Formula  Space group  System  Method  Remark  Magnetic moment [μB/atom]
trirutile Ta2VO6  -  +1% biaxial strain in the (100) plane  HSE06  not the ground state  0.33
Pt7Ni5  Pmm2  +1% biaxial strain in the (010) plane  PBEsol  -  0.45
C36H22Br3N10  P-1  at 0.5 GPa  r2SCAN+D3(BJ)  -  0.00
CoCl2  P-3m1  -  optB88-vdW  -  1.00